Computed values

We ran HISS on extra O atom at an interstitial site near the amorphous La2O3/amorphous SiO2 interface (depth 2.7 Å in a-La2O3 from interface 1, q = 0: 2 La and 1 O neighbours, q = -2: 3 La and 1 Si neighbours) (remark: one site in one model; a metastable level in HSE06; includes a wider rearrangement of the stack; the defect moves or rebonds away from this site; not converged with the cell's size; the same calculation in HSE06 missed its lab check) and found that its Et − Ev (-1/-2), a-La2O3 is 1.72 eV.